- amorphous InGaZnO_x (In/Ga/Zn molar ratio 1/3/6), Zn atom (bonded to 5 O; 2.66 Å from the defect) at interstitial H (charge +1; as a hydroxyl; nearest metals Zn at 2.3 Å, Ga at 2.5 Å, Ga at 2.6 Å, Zn at 2.7 Å and Ga at 3.1 Å): LAK on r2SCAN geometries (remark: such values missed their lab check; a learned potential made the glass) ⁶⁷Zn NMR quadrupolar coupling parameter C_Q 11.8 MHz
- amorphous InGaZnO_x (In/Ga/Zn molar ratio 5/1/6), Zn atom (bonded to 4 O at 1.95 to 2.01 Å), pristine, quenched model 5: HSE06 on r2SCAN geometries (remark: such values missed their lab check; a learned potential made the glass) ⁶⁷Zn NMR quadrupolar coupling parameter C_Q 11.6 MHz
- amorphous indium-zinc oxide (2:1 In:Zn), Zn atom (neighbours O at 1.90, 1.90 and 1.96 Å; nearest metal Zn at 2.95 Å; 2.38 Å from the defect) at an O vacancy (charge +2; the missing O was bonded to 2 In and 1 Zn; nearest metals In at 2.1 Å, Zn at 2.4 Å, In at 3.0 Å, Zn at 3.0 Å and In at 3.2 Å): LAK on r2SCAN geometries (remark: such values missed their lab check; a learned potential made the glass; includes a lasting rearrangement of the glass) ⁶⁷Zn NMR quadrupolar coupling parameter C_Q 48.3 MHz, electric field gradient asymmetry parameter 0.51
- amorphous indium-zinc oxide (1:5 In:Zn), Zn atom (bonded to 4 O; 2.49 Å from the defect) at interstitial H (charge -1; as a hydroxyl; nearest metals Zn at 2.5 Å, Zn at 2.5 Å, Zn at 2.6 Å, Zn at 2.7 Å and In at 2.9 Å): LAK on r2SCAN geometries (remark: such values missed their lab check; a learned potential made the glass; it may ionize in a larger cell; metals trap two of the electrons, and in HSE06 such forms are almost never as stable as charge +1; includes a lasting rearrangement of the glass) ⁶⁷Zn NMR quadrupolar coupling parameter C_Q -21.1 MHz
- amorphous In-Zn oxide (In:Zn = 1:3), Zn atom (bonded to 4 O at 1.88 to 2.02 Å), defect-free, quenched sample 6: r²SCAN (remark: such values missed their lab check; a learned potential made the glass) ⁶⁷Zn NMR quadrupolar coupling parameter C_Q 25.9 MHz, electric field gradient asymmetry parameter 0.54
- amorphous InGaZnO_x (In/Ga/Zn molar ratio 1/1/2), Zn atom (bonded to 5 O; 2.00 Å from the defect) at an O vacancy with one H 4.3 Å away (charge -1; as H on metal; the missing O was bonded to 2 In and 2 Zn; the metals nearest to the vacant site are In at 1.7 Å, Zn at 1.9 Å, Zn at 2.0 Å, Zn at 2.6 Å and Zn at 3.3 Å): r²SCAN (remark: such values missed their lab check; a learned potential made the glass; it may ionize in a larger cell; metals trap two of the electrons, and in HSE06 such forms are almost never as stable as charge +1; includes a lasting rearrangement of the glass) ⁶⁷Zn NMR quadrupolar coupling parameter C_Q -14.7 MHz, electric field gradient asymmetry parameter 0.84
- amorphous In-Zn oxide (In:Zn = 1:2), Zn atom (bonded to 4 O; 3.18 Å from the defect) at interstitial H (charge -1; as H on metal; nearest metals Zn at 1.6 Å, Zn at 1.7 Å, Zn at 3.2 Å, Zn at 3.2 Å and Zn at 3.2 Å): LAK on r2SCAN geometries (remark: such values missed their lab check; a learned potential made the glass; usually not the lowest form at this charge) ⁶⁷Zn NMR quadrupolar coupling parameter C_Q -18.9 MHz
- amorphous gallium-zinc oxide (1:2 Ga:Zn), Zn atom (bonded to 4 O at 1.91 to 2.37 Å), pristine, quenched model 3: r²SCAN (remark: such values missed their lab check; a learned potential made the glass) ⁶⁷Zn NMR quadrupolar coupling parameter C_Q 39.8 MHz, electric field gradient asymmetry parameter 0.42
- amorphous Ga-Zn oxide (Ga:Zn = 1:1), Zn atom (bonded to 4 O at 1.94 to 2.01 Å), defect-free, quenched sample 7: r²SCAN (remark: such values missed their lab check; a learned potential made the glass) ⁶⁷Zn NMR quadrupolar coupling parameter C_Q 11.2 MHz, electric field gradient asymmetry parameter 0.39
- amorphous InGaZnO_x (In/Ga/Zn molar ratio 2/1/1), Zn atom (bonded to 4 O; 2.52 Å from the defect) at an O vacancy with one H 2.9 Å away (charge -1; as H on metal; the missing O was bonded to 2 In, 1 Ga and 1 Zn; the metals nearest to the vacant site are Ga at 1.6 Å, In at 1.9 Å, Zn at 2.3 Å, In at 2.3 Å and Zn at 3.0 Å): r²SCAN (remark: such values missed their lab check; a learned potential made the glass; it may ionize in a larger cell; metals trap two of the electrons, and in HSE06 such forms are almost never as stable as charge +1) ⁶⁷Zn NMR quadrupolar coupling parameter C_Q 23.0 MHz, electric field gradient asymmetry parameter 0.24
- amorphous InGaZnO_x (In/Ga/Zn molar ratio 3/2/1), Zn atom (bonded to 4 O; 3.69 Å from the defect) at interstitial H (charge -1; as a hydroxyl; nearest metals Ga at 2.3 Å, In at 2.5 Å, Ga at 2.5 Å, In at 2.6 Å and In at 2.9 Å): r²SCAN (remark: such values missed their lab check; a learned potential made the glass; metals trap two of the electrons, and in HSE06 such forms are almost never as stable as charge +1; includes a lasting rearrangement of the glass) ⁶⁷Zn NMR quadrupolar coupling parameter C_Q -8.5 MHz, electric field gradient asymmetry parameter 0.59
- amorphous gallium-zinc oxide (2:1 Ga:Zn), Zn atom (bonded to 4 O; 3.93 Å from the defect) at interstitial H (charge +1; as a hydroxyl; nearest metals Ga at 2.4 Å, Zn at 2.4 Å, Ga at 2.6 Å, Ga at 3.1 Å and Ga at 3.3 Å): HSE06 on r2SCAN geometries (remark: such values missed their lab check; a learned potential made the glass) ⁶⁷Zn NMR quadrupolar coupling parameter C_Q -26.5 MHz
- amorphous InGaZnO_x (In/Ga/Zn molar ratio 2/1/3), Zn atom (bonded to 4 O at 1.93 to 2.07 Å), pristine, quenched model 3: r²SCAN (remark: such values missed their lab check; a learned potential made the glass) ⁶⁷Zn NMR quadrupolar coupling parameter C_Q 13.4 MHz, electric field gradient asymmetry parameter 0.73
- amorphous InGaZnO_x (In/Ga/Zn molar ratio 2/1/2), Zn atom (neighbours O at 1.94, 1.98, 2.04 and 2.18 Å; nearest metal In at 3.04 Å; 2.11 Å from the defect) at an O vacancy (charge +2; the missing O was bonded to 2 In, 1 Ga and 1 Zn; nearest metals Ga at 1.6 Å, Zn at 2.1 Å, In at 2.6 Å, In at 2.8 Å and Zn at 3.4 Å): r²SCAN (remark: such values missed their lab check; a learned potential made the glass; the sign means little, as η is near 1) ⁶⁷Zn NMR quadrupolar coupling parameter C_Q -18.0 MHz, electric field gradient asymmetry parameter 0.98
- amorphous gallium-zinc oxide (1:5 Ga:Zn), Zn atom (bonded to 4 O at 1.90 to 2.07 Å) (the higher in coupling of 2 such), pristine, quenched model 3: HSE06 on r2SCAN geometries (remark: such values missed their lab check; a learned potential made the glass) ⁶⁷Zn NMR quadrupolar coupling parameter C_Q 27.6 MHz
- amorphous InGaZnO_x (In/Ga/Zn molar ratio 1/1/4), Zn atom (bonded to 4 O; 2.45 Å from the defect) at an O vacancy with one H 2.1 Å away (charge -1; as H on metal; the missing O was bonded to 1 Ga and 2 Zn; the metals nearest to the vacant site are Ga at 1.5 Å, Zn at 1.6 Å, Zn at 1.9 Å, Ga at 3.3 Å and Zn at 3.4 Å): HSE06 on r2SCAN geometries (remark: such values missed their lab check; a learned potential made the glass; it may ionize in a larger cell; metals trap two of the electrons, and in HSE06 such forms are almost never as stable as charge +1) ⁶⁷Zn NMR quadrupolar coupling parameter C_Q -24.3 MHz
- amorphous InGaZnO_x (In/Ga/Zn molar ratio 2/3/1), Zn atom (bonded to 4 O; 2.84 Å from the defect) at an O vacancy holding one H (charge +1; as H on metal; the missing O was bonded to 1 In, 2 Ga and 1 Zn; nearest metals Ga at 1.8 Å, Zn at 2.2 Å, In at 2.4 Å, Ga at 3.1 Å and Zn at 3.5 Å): r²SCAN (remark: such values missed their lab check; a learned potential made the glass; includes a lasting rearrangement of the glass) ⁶⁷Zn NMR quadrupolar coupling parameter C_Q -22.6 MHz, electric field gradient asymmetry parameter 0.39
- amorphous InGaZnO_x (In/Ga/Zn molar ratio 1/3/2), Zn atom (bonded to 5 O at 1.90 to 2.38 Å), pristine, quenched model 6: r²SCAN (remark: such values missed their lab check; a learned potential made the glass) ⁶⁷Zn NMR quadrupolar coupling parameter C_Q -25.6 MHz, electric field gradient asymmetry parameter 0.49
- amorphous gallium-zinc oxide (5:1 Ga:Zn), Zn atom (bonded to 4 O at 1.89 to 2.01 Å) (the lower in coupling of 2 such), pristine, quenched model 5: r²SCAN (remark: such values missed their lab check; a learned potential made the glass) ⁶⁷Zn NMR quadrupolar coupling parameter C_Q -24.7 MHz, electric field gradient asymmetry parameter 0.33
- amorphous InGaZnO_x (In/Ga/Zn molar ratio 1/2/1), Zn atom (bonded to 4 O; 3.87 Å from the defect) at interstitial H (charge -1; as a hydroxyl; nearest metals Ga at 2.2 Å, Zn at 2.4 Å, Zn at 2.5 Å, Ga at 2.5 Å and Zn at 2.6 Å): HSE06 on r2SCAN geometries (remark: such values missed their lab check; a learned potential made the glass; metals trap two of the electrons, and in HSE06 such forms are almost never as stable as charge +1; includes a lasting rearrangement of the glass) ⁶⁷Zn NMR quadrupolar coupling parameter C_Q 16.7 MHz
- amorphous InGaZnO4 (cooled at 3 K/ps), Zn atom (bonded to 4 O; 2.66 Å from the defect) at an O vacancy (charge +2; the missing O was bonded to 1 In, 1 Ga and 1 Zn; nearest metals In at 2.1 Å, Ga at 2.4 Å, Zn at 2.7 Å, Ga at 3.6 Å and Ga at 3.7 Å): LAK on r2SCAN geometries (remark: such values missed their lab check; a learned potential made the glass; includes a lasting rearrangement of the glass) ⁶⁷Zn NMR quadrupolar coupling parameter C_Q 37.5 MHz